First-principles data

Task: estimate the DFT-r2SCAN result for Be on B's site next to interstitial H in cubic BAs [F-43m] (charge 0) (remark: such values missed their lab check, which had only other elements; one k-point can split like atoms by about 0.3 eV).
Answer: boron 1s initial-state chemical shift in binding energy, referenced to the perfect lattice and averaged over the 2 atoms in the lower-valued of 2 distinct sets lying 3.1 Å from the centre of the defect 0.01 eV, boron 1s initial-state chemical shift in binding energy, referenced to the perfect lattice and averaged over the 2 atoms in the higher-valued of 2 distinct sets lying 3.1 Å from the centre of the defect 0.10 eV, B 1s XPS binding energy shift from the pristine host (initial-state approximation, one atom 3.4 Å away from the defect center) 0.33 eV, B 1s XPS binding energy shift from the pristine host (initial-state approximation, one atom 3.5 Å away from the defect center) -0.02 eV and initial-state B 1s core-level shift (CLS) in binding energy vs. pristine bulk, mean over 3 atoms 3.8 Å from the defect centre -0.07 eV

Task: estimate the LAK on r2SCAN geometries result for an O atom (bonded to 2 In and 1 Ga at 1.84 to 2.32 Å) in a-In–Ga–Zn–O with cation ratio In:Ga:Zn = 1:2:1 (pristine, quenched model 6) (remark: such values missed their lab check; a learned potential made the glass).
Answer: C_Q (e²qQ/h) of ¹⁷O 4.87 MHz

Q: What does ωB97X-D3(BJ) give for the complex of WH(CH3)5 with BH2CH3 formed when W(CH3)6 and BH3 exchange ligands in the gas phase (total electron spin 0)?
A: The distance between the B and C atoms that become bonded in the reaction is 1.59 Å and the Mayer bond order (MBO) of the B–C bond created during the reaction is 1.19.

Task: estimate the r2SCAN+rVV10 result for the reaction Sn-O + H2O → Sn-OH + H-O of one molecule with one Sn-O bond in a-SnO2 (scission of one 1.97 Å bond chosen for its low-energy product, with 5 O around the attacked tin and 2 Sn subtending 142° at the leaving oxygen) (remark: barely checked against measurements; a learned potential made the glass; other bonds change too; probably about 0.2 eV too low, to judge by coupled cluster on molecules; the search is unsure in glasses with a metal; the attacked bond doesn't fully break).
Answer: E_TS (vs. free gas + empty glass) -0.39 eV and activation energy E_a from the lowest-energy pre-reaction state at the bond 0.41 eV